{"compound": "pristine Mo(110)", "system": "Cl atom (bonded to 3 Mo of the surface; one of 4 alike) of reacted GeCl4 (split into Ge (on Mo) and 4 × Cl (on Mo)), surface concentration Γ = 0.89 nm⁻²", "method": "RPBE ΔSCF on r2SCAN+rVV10 geometries", "remark": "its lab check passed, but had no case like this; other products may be lower", "Cl 2p3/2 core-level binding energy (CLBE, Fermi-level reference, aligned to one measured peak) [eV]": 199.33}
{"compound": "Pd(111) whose terrace holds 3.8 Cl atoms per nm²", "system": "etch step *PdCl + *Cl → PdCl2(g) (the Pd is an adatom, and takes Cl from the terrace), A = 1.05 nm² per surface cell", "method": "RPBE//r2SCAN+rVV10", "remark": "not checked against measurements; its electronic state is in doubt; the open-shell product is less sure", "ΔE to the separated products [eV]": 1.61, "desorption energy of the product molecule [eV]": 2.02, "ΔE_des of the volatile product from its most stable adsorbed configuration located [eV]": 2.17}
{"compound": "protolytic elimination of HF from RuF5 + CH3OH to form Ru(CH3O)F4 in the gas phase", "method": "ωB97X-D3(BJ)", "ΔS_r(T = 298 K, P = 1 bar) [J/(mol K)]": -17.4, "zero-point energy correction to the reaction enthalpy [kJ/mol]": -5.7}
{"compound": "α-Al2O3", "space_group": "R-3c", "system": "Hf on the Al site next to a vacant Al site (HfAl–VAl), charge +1, spin 3/2, about C1 symmetry, nucleus: Al with 6 O at 1.83 to 1.96 Å, 3.71 Å from the atom with the most spin", "method": "HSE06", "remark": "the ground state is unsure; the isotropic part lacks core polarization", "aluminum-27 A-tensor principal value closest to zero [MHz]": -11.7, "intermediate-magnitude principal component of A(²⁷Al) [MHz]": -12.1, "principal ²⁷Al hyperfine coupling of largest magnitude [MHz]": -13.2}
{"compound": "an N dangling bond (backed by three Ga) with Se in place of the N near the interface of Si3N4 on the polar faces of Al0.25Ga0.75N", "system": "1.0 Å into the Al0.25Ga0.75N from interface 2, the N face, (000-1), of Al0.25Ga0.75N against Si3N4", "method": "HSE06", "remark": "one site in one model", "M_tot (spin) for charge state +2 [Bohr magnetons]": 0.00, "shortest bond length of the Se atom, to N, charge state +2 [Å]": 1.893, "IAO partial charge on Se (charge state +2) [e]": 0.36}
{"compound": "α-cristobalite SiO2(101) with 4.9 single silanols per nm²", "system": "band of the O-H stretch of weakly hydrogen-bonded OH bonded to Si (the 3rd highest in wavenumber of 3 such; one mode per cell) at the reacting site after the step O-H* + HfCp2Cl2 → O-Hf(C5H5)2Cl* + HCl, 1.6 nm² cell", "method": "rev-vdW-DF2", "remark": "such values missed their lab check in r2SCAN+rVV10; the product may have lower forms", "harmonic frequency [cm-1]": 3545}
{"compound": "interstitial C near the interface of SiO2 on 4H-SiC(1-100)", "system": "1.0 Å into the amorphous SiO2 from interface 1, bonded to 1 C + 1 O at charge +2, bonded to 1 O at charge -2", "method": "r2SCAN", "remark": "one site in one model; shallow levels aren't counted; includes a wider rearrangement of the stack; its rebonding leaves an atom further out short of a bond", "q(E_F = E_VBM), 4H-SiC [e]": 1, "equilibrium defect charge with E_F aligned to the bottom of the conduction band of 4H-SiC [e]": -1}
{"compound": "Ga2O3 in the amorphous state", "system": "Ga atom (bonded to 6 O; to 5 O without the defect; 2.70 Å from the defect) at interstitial H (charge -1; as a hydroxyl; nearest metals Ga at 2.4 Å, Ga at 2.5 Å, Ga at 2.7 Å, Ga at 3.3 Å and Ga at 3.3 Å)", "method": "LAK on r2SCAN geometries", "remark": "such values missed their lab check; a learned potential made the glass; metals trap two of the electrons; includes a lasting rearrangement of the glass", "C_Q(⁷¹Ga) [MHz]": -6.0}
{"compound": "ZrB2 (zirconium boride)", "space_group": "P6/mmm", "system": "migration of the Si interstitial", "method": "r2SCAN", "remark": "not checked against measurements; a lower path may be missing", "in-plane migration barrier, (001) plane [eV]": 4.40}
{"compound": "HCl-induced Sn–O bond scission in SnF3-OSi(OH)3 (a cluster representing tin silicate) in water", "system": "3 additional explicit water molecules, 1 M preassociated etchant, incoming ligand binds to the metal first", "method": "ωB97M-V/SMD//B3LYP-D4", "remark": "this method missed its lab check; includes the metal's uptake of water; the metal may hold too few waters; forms with a further bridge, which can be much lower, were left out", "electronic energy of the entrance-channel complex relative to the separated-reactant asymptote [kJ/mol]": -175.3, "ΔE_elec of TS1 (Sn-Cl formation) vs. separated reactants [kJ/mol]": -136.8, "electronic energy of INT1 (scissile bond intact, new group other than water bound to the metal) relative to the isolated reactants [kJ/mol]": -211.1, "electronic energy change from the isolated reactants to transition state 2 (hydrogen transfer) [kJ/mol]": -195.6, "electronic energy of the second intermediate (bond intact, new non-water ligand on the metal) relative to separated reactants [kJ/mol]": -202.8, "ΔE(TS3, Sn–O cleavage) relative to isolated reactants [kJ/mol]": -166.3}
{"compound": "gas-phase protolysis SiH(N(CH3)2)3 + CH3OH → SiH(N(CH3)2)2(OCH3) + HN(CH3)2", "method": "ωB97X-D3(BJ)", "ΔS_r(T = 298 K, P = 1 bar) [J/(mol K)]": 11.7, "zero-point energy correction to the reaction enthalpy [kJ/mol]": 4.8}
{"compound": "an extra Rh atom in amorphous Ta2O5", "system": "charge +2, mean over cells", "method": "r2SCAN", "remark": "a learned potential made the glass", "Rh Bader charge, initial configuration of migration [e]": 1.09, "total magnetic moment in the initial state of migration [Bohr magnetons]": 1, "closest-atom distance from Rh at the starting site for migration [Å]": 1.97, "glass strain energy at the initial minimum of the migration path [eV]": 1.93}
{"compound": "rs-AlN with 12.5 cation% Zn and 12.5 cation% Ge", "system": "cell and ions relaxed to zero stress, single Al36Zn6Ge6N48 SQS cell", "method": "HSE06 on r2SCAN+rVV10 geometries", "remark": "this method missed its lab check", "computed bandgap energy (counting any defect levels) [eV]": 3.25}
{"compound": "RhSi (rhodium silicide)", "space_group": "Pnma", "system": "migration of the S interstitial, via kick-out of Si by S, along the fastest diffusion direction, [010]", "method": "PBEsol + harmonic transition-state theory on rescaled r2SCAN geometries and vibrations", "remark": "not checked against measurements; most of the impurity would be trapped at vacancies, so a measured diffusivity would be lower", "log10 diffusivity (m²/s, T = 100 °C)": -21.0, "log10 diffusivity (m²/s, T = 400 °C)": -14.2, "log10 diffusivity (m²/s, T = 800 °C)": -11.1, "activation energy for diffusion from the Arrhenius slope at 400 °C [eV]": 1.12, "log10 of the diffusion pre-exponential factor D_0 (m²/s) at 400 °C": -5.8}
{"compound": "bare GaN(10-10)", "system": "band of the Hf-Cl stretch of Cl bonded to Hf (one mode per cell) at the reacting site after the step HfCl4 → HfCl3* + Cl*, 1.0 nm² cell", "method": "rev-vdW-DF2", "remark": "the product may have lower forms; less sure, as it couples to atoms that were held", "harmonic frequency [cm-1]": 385}
{"compound": "β-Si3N4(0001) with 6.0 NH2 and 6.0 NH per nm²", "system": "band of the antisymmetric N-H stretch of NH2 bonded to Hf (the lower in wavenumber of 2 such; one mode per cell) at the reacting site before the step N-HfCl(NH2)2* + NH3 → N-Hf(NH2)3* + HCl (earlier: HfCl4 binds at N-H and loses Cl as HCl, then NH3 replaces the grafted group's Cl with NH2, releasing HCl (twice)), 1.5 nm² cell", "method": "r2SCAN+rVV10", "remark": "not checked against measurements", "infrared intensity per cell for polarization perpendicular to the surface [km/mol]": 0.1}
{"compound": "monoclinic ZrO2", "system": "Nb on the Zr site next to Sr on the Zr site (NbZr–SrZr), most stable geometry for each charge state", "method": "HSE06", "remark": "the supercell may bias an open shell's anisotropy; its two charges lie on unlike sites or axes; it may have changed its form; not checked against measurements", "ε(-1/-2) − E_VBM at -2% biaxial (001) strain [eV]": 4.499}
{"compound": "bilayer of GaSe-type GaInS2 (S-In-Ga-S from the bottom) on GaSe with its upper layer shifted 1/6 of the cell's long diagonal from AbbA AbbA stacking", "system": "sites lettered from the bottom, anions in capitals, strained to a common lattice, AbbA BccB is at 1/3", "method": "r2SCAN+rVV10", "remark": "not checked against measurements", "ΔE vs. AbbA BccB stacking [meV per unit cell]": 41.65, "van der Waals gap (distance between facing atomic planes) [Å]": 3.562, "potential step (top vacuum minus bottom vacuum) [mV]": 335.6}
{"compound": "2H-MoTe2 (P63/mmc) with C on 2.08% of the Te sites (5.4×10²⁰ cm⁻³)", "system": "bulk layered crystal, periodic array of neutral dopants, at the undoped r2SCAN+rVV10 lattice, no spin-orbit coupling", "method": "r2SCAN on r2SCAN+rVV10 geometries", "remark": "not checked against measurements; other states lie between the host-like edges", "computed doped-minus-undoped band gap difference using the host-like band edges [eV]": 0.096}
{"compound": "wurtzite CdSe (P6₃mc) in which 2.78% of the Cd sites hold Al, a dopant density of 4.9×10²⁰ cm⁻³", "system": "periodic dopant array, charge state q = 0, cell fixed to the undoped r2SCAN+rVV10 lattice, no SOC", "method": "LAK on r2SCAN geometries", "remark": "the same calculation in HSE06 missed its lab check", "Fermi level position above the VBM [eV]": 2.450, "blue shift of the absorption edge [eV]": 1.125, "electron effective mass from the plasma frequency [m_e]": 0.340, "Drude plasma frequency [eV]": 1.41}
{"compound": "product complex of the gas-phase protolysis Sc(Me-amd)Cp2 + HI → Sc(Me-amd)CpI + CpH", "system": "singlet; Me-amd: N,N'-dimethylacetamidinate", "method": "r2SCAN-D4//ωB97X-D3(BJ)", "remark": "not checked against measurements", "ΔH(298 K) relative to separated reactants [kJ/mol]": -51.1}
{"compound": "A-La2O3", "system": "Zr on the La site next to interstitial H (Zr_La–H_i), q = +1, S = 1/2, approximately C1 symmetry", "method": "PBEsol on HSE06 geometries", "remark": "this charge is never the stable one", "sum of H atomic spin populations [electrons]": 0.32, "sum of La atomic spin populations [electrons]": 0.15, "sum of O atomic spin populations [electrons]": 0.28, "sum of Zr atomic spin populations [electrons]": 0.26}
{"compound": "amorphous In-Ga oxide (In:Ga = 1:2)", "system": "H atom (neighbours Ga at 1.57 Å (which has 4 O); nearest O at 2.42 and 2.69 Å; H at 2.04 Å) at an O vacancy holding two H (charge 0; as two H on metals; the missing O was bonded to 1 In and 2 Ga; nearest metals Ga at 2.0 Å, Ga at 2.2 Å, In at 2.3 Å, Ga at 2.8 Å and Ga at 3.5 Å)", "method": "HSE06 on r2SCAN geometries", "remark": "such values missed their lab check, which had only other elements; a learned potential made the glass", "C_Q(²H) [MHz]": 0.073, "quadrupolar asymmetry": 0.07}
{"compound": "SiH2Cl adsorbed on Si-terminated CoSi2(111) precovered with 0.7 iPr-dad per nm²", "system": "1.49 nm² cell, iPr-dad: 1,4-diisopropyl-1,4-diazabutadiene", "method": "RPBE//rev-vdW-DF2", "remark": "the same calculation in rev-vdW-DF2 missed its lab check on clean surfaces; the clean surface's cell may differ in width", "weakening of adsorption relative to the clean surface (positive if weaker) [eV]": -0.08}